DFT results

amorphous oxide with a metal composition of In:Ga:Zn = 4:2:3, O atom (bonded to 1 In, 1 Ga and 1 Zn; 3.58 Å from the defect) at an O vacancy holding one H (charge -1; as H on metal; the missing O was bonded to 2 In and 2 Zn; nearest metals In at 1.7 Å, In at 2.1 Å, Zn at 2.3 Å, Zn at 2.3 Å and In at 3.2 Å); LAK on r2SCAN geometries (remark: such values missed their lab check; a learned potential made the glass; metals trap two of the electrons, and in HSE06 such forms are almost never as stable as charge +1); quadrupole coupling C_Q of ¹⁷O: 4.59 MHz
zinc blende SiGe, chromium at the silicon position, an ordered alloy, charge 0, spin 1, about Td symmetry, nucleus: Si with 4 Ge at 2.40 Å, 6.79 Å from the atom with the most spin, mean of 12 alike; DD-PBE0 on HSE06 geometries (remark: may be spin-contaminated; the isotropic part lacks core polarization); isotropic ²⁹Si hyperfine coupling a: -0.71 MHz; axial ²⁹Si hyperfine coupling b (A∥ = a + 2b): 0.06 MHz